Computed values

gaseous ScCl2(NHtBu), name: (tert-butylamido)dichloroscandium | ωB97X-D3(BJ) | Hirshfeld charge on the Sc atom 0.67 e | Hirshfeld charge on each Cl atom -0.28 e | Hirshfeld charge on the tert-butylamido ligand -0.11 e